DFT results

1. Al2 Cu1 Ga1 Ir2 Ti3 (space group Amm2, orthorhombic), (010) surface, 6.2 Å slab: HSE12s work function 4.59 eV
2. MgLaPdSi2 (space group I-4m2), (100) surface, 6.3 Å film: DFT-r2SCAN work function 3.88 eV
3. Ga1 Ni7 P2 (space group I4/mmm, tetragonal), (100) surface, 5.4 Å slab: DFT-HSE06 work function 4.62 eV
4. LaPd8In2 (space group P-1), (010) surface, 18.5 Å film: DFT-HSE06 work function 4.49 eV
5. Cu4 Hf1 Zn4 (space group I4/mmm, tetragonal), (110) surface, 11.9 Å slab: r2SCAN+SOC work function 4.51 eV
6. Ca1 Ga2 Ge2 Sr2 (space group Immm, orthorhombic), (010) surface, 9.2 Å slab: DFT-PBEsol work function 3.33 eV
7. Ru3 Ta2 (space group I4/mmm, tetragonal), (110) surface, 6.7 Å slab: rMS-RPBEl work function 4.53 eV
8. Pt1 Si1 Y2 (space group Amm2, orthorhombic), (010) surface, 7.9 Å slab: TASK work function 2.78 eV
9. Au2 Bi1 Sn1 (space group P$\bar{6}$m2, hexagonal), (11$\bar{2}$0) surface, 4.5 Å slab: r2SCAN+SOC work function 4.21 eV
10. Cu1 Rh2 Sc4 Zn1 (space group R$\bar{3}$m, rhombohedral), (10$\bar{1}$0) surface, 6.6 Å slab: DFT-HSE06 work function 3.36 eV
11. RuIr5 (space group P4/mmm), (110) surface, 7.6 Å film: DFT-HSE06 work function 5.65 eV
12. Ag1 Au1 Pt1 Zn1 (space group P4mm, tetragonal), (110) surface, 8.1 Å slab: r2SCAN+SOC work function 4.73 eV
13. Ag1 Pt1 Sc1 Zn1, thin (110)-oriented layer, approximately 9 Å thick: BLYP work function 3.79 eV
14. UAs (space group Pm-3m), (110) surface, 7.3 Å film: DFT (LDA) work function 3.71 eV
15. Ni1 P1 Rh1 (space group P4/nmm, tetragonal), (100) surface, 6.9 Å slab: DFT-HSE06 work function 4.87 eV
16. Cu4 Pd7 Ti1 (space group P$\bar{3}$m1, trigonal), (10$\bar{1}$0) surface, 3.7 Å slab: DFT (LDA) work function 5.00 eV
17. Co8 Fe1 (space group I4/mmm, tetragonal), (100) surface, 14.8 Å slab: DFT-r2SCAN work function 4.43 eV
18. Ir1 W1 (space group P4/mmm, tetragonal), (110) surface, 11.7 Å slab: DFT (LDA) work function 5.04 eV
19. Ag1 Au1 La2 Mg4 (space group Amm2, orthorhombic), (110) surface, 8.0 Å slab: DFT-HSE06 work function 3.44 eV
20. Cu1 Ir2 Ta1 (space group I4/mmm, tetragonal), (100) surface, 7.9 Å slab: DFT-HSE06 work function 4.72 eV
21. Co4 Fe1 Ni7 (space group P$\bar{1}$, triclinic), (001) surface, 6.0 Å slab: r2SCAN+rVV10 work function 5.07 eV
22. Cr2 W3 (space group P4/mmm, tetragonal), (110) surface, 4.3 Å slab: r2SCAN+rVV10 work function 4.79 eV
23. Y2PtTe, (11-20) film, about 10 Å thick (on the ordered crystal's own axes): DFT-r2SCAN work function 3.37 eV
24. Zr5Ru (space group C2/m), (100) surface, 10.2 Å film: r2SCAN+SOC work function 3.39 eV